Relaxed structures from a DFT study of the aqueous oxidation of the Si-Si bond of SiF3-SiH2SiH3 (a cluster model of silicon) by peracetic acid; 3 further explicit waters, multistep oxidation

They can include metastable forms and fragments. Learned potentials proposed many of the starting structures.

The reactants' complex (2 C, 3 F, 15 H, 6 O and 3 Si atoms, singlet), relaxed in B3LYP-D4 in a continuum of water:
29
pbc="F F F"
F -3.294 0.136 2.657
Si -2.055 -0.08 1.648
F -0.841 -0.416 2.64
F -1.804 1.415 1.103
Si -2.613 -1.654 0.029
Si -3.05 -0.518 -1.979
O 0.133 -0.261 -0.007
O 1.007 -1.353 0.264
C 2.035 -1.019 1.081
C 2.848 -2.23 1.417
O 2.236 0.108 1.482
O 0.982 2.588 1.127
O 1.049 0.625 -2.238
O 1.623 3.151 -1.475
H -3.854 -2.314 0.514
H -1.53 -2.657 -0.066
H -3.521 -1.486 -3.003
H -4.117 0.486 -1.731
H -1.835 0.171 -2.473
H 0.467 0.081 -0.915
H 3.914 -1.971 1.348
H 2.626 -2.504 2.461
H 2.612 -3.079 0.763
H 0.018 2.472 1.129
H 1.332 1.675 1.216
H 1.284 1.573 -2.048
H 0.352 0.658 -2.912
H 2.564 3.382 -1.519
H 1.431 3.02 -0.51

The products' complex (2 C, 3 F, 15 H, 6 O and 3 Si atoms, singlet), relaxed in B3LYP-D4 in a continuum of water:
29
pbc="F F F"
F 1.422 -0.992 2.028
Si 1.06 -2.209 0.855
F 0.822 -3.434 -0.298
F 1.535 -3.33 1.942
Si -1.786 -1.723 -0.21
Si -1.134 -0.874 -2.305
O -0.52 -1.743 0.848
O -0.339 1.751 0.709
C -0.88 1.589 1.805
C -2.117 2.322 2.219
O -0.434 0.738 2.706
O 2.162 -1.433 -0.155
O 1.996 1.136 -0.194
O 1.972 2.042 -2.598
H -2.357 -3.087 -0.368
H -2.832 -0.856 0.389
H -2.283 -0.931 -3.249
H -0.689 0.541 -2.197
H -0.015 -1.668 -2.878
H 1.998 1.476 -1.161
H -2.295 3.178 1.558
H -2.04 2.644 3.267
H -2.967 1.623 2.147
H 1.203 1.691 -3.077
H 2.111 0.122 -0.206
H 1.08 1.334 0.205
H 2.278 -1.844 -1.026
H 0.31 0.169 2.368
H 2.742 1.769 -3.124

An intermediate (2 C, 3 F, 15 H, 6 O and 3 Si atoms, singlet), relaxed in B3LYP-D4 in a continuum of water:
29
pbc="F F F"
F -0.83 -1.46 2.56
Si -1.627 -0.873 1.253
F -3.097 -0.842 2.095
F -2.134 -2.126 0.326
Si -1.954 1.389 0.658
Si -3.405 1.43 -1.187
O -0.08 -0.744 0.322
O 0.653 -2 0.242
C 1.881 -1.926 0.775
C 2.576 -3.253 0.696
O 2.357 -0.917 1.263
O 2.125 1.777 0.918
O 0.41 0.155 -2.199
O 1.774 2.145 -1.535
H -0.719 2.132 0.296
H -2.595 2.1 1.797
H -3.8 2.817 -1.554
H -2.731 0.815 -2.363
H -4.64 0.652 -0.9
H 0.129 -0.206 -1.322
H 3.558 -3.104 0.223
H 2.741 -3.609 1.725
H 1.993 -3.994 0.137
H 2.092 0.799 1.063
H 1.372 2.138 1.414
H 1.17 1.343 -1.863
H -0.41 0.368 -2.673
H 1.913 2.022 -0.493
H 1.277 2.972 -1.674

The products' complex (2 C, 3 F, 15 H, 6 O and 3 Si atoms, singlet), relaxed in B3LYP-D4 in a continuum of water:
29
pbc="F F F"
F 0.569 -0.732 3.534
Si 0.297 -1.393 2.024
F 0.157 -1.96 0.391
F 1.417 -2.544 2.288
Si -2.588 -2.302 1.497
Si -2.91 -1.087 -0.495
O -1.274 -1.737 2.34
O 0.92 0.818 -1.114
C 0.924 0.133 -2.143
C 1.127 0.704 -3.507
O 0.725 -1.168 -2.113
O 0.76 0.108 1.349
O 1.637 3.338 -0.095
O 1.388 2.258 2.354
H -2.421 -3.751 1.214
H -3.753 -2.141 2.404
H -2.301 0.262 -0.36
H -2.292 -1.772 -1.659
H -4.362 -0.921 -0.773
H 2.253 2.237 2.794
H 1.506 1.73 -3.44
H 0.153 0.707 -4.025
H 1.81 0.069 -4.088
H 1.042 1.005 1.883
H 1.371 2.551 -0.617
H 0.98 4.018 -0.308
H 0.793 0.289 0.351
H 0.55 -1.486 -1.191
H 1.521 2.768 1.505

A reactant or product on its own (3 F, 5 H, 1 O and 3 Si atoms, singlet), relaxed in B3LYP-D4 in a continuum of water:
12
pbc="F F F"
F -2.028 -0.316 -1.689
Si -1.535 -1.495 -0.748
F -1.102 -2.688 -1.698
F -2.805 -1.996 0.058
O -0.368 -1.053 0.205
Si 0.784 -0.192 1.057
Si 1.137 1.871 -0.007
H 0.271 -0.033 2.438
H 2.007 -1.029 1.08
H -0.132 2.644 -0.042
H 2.162 2.642 0.743
H 1.608 1.646 -1.398
